a-(SiO2)0.919(Al2O3)0.081 by a learned potential => mass density ρm 2.246 g/cm^3, number density 67.37 atoms/nm³, average cation CN 4.01
a-C (density 2.799 g/cm³) by r2SCAN+rVV10 (remark: a learned potential made the glass) => Young's modulus (Y) 517 GPa, average coordination number 3.36, bond length (mean) 1.490 Å, energy of formation ΔEf 0.635 eV/atom, pressure 3.1 GPa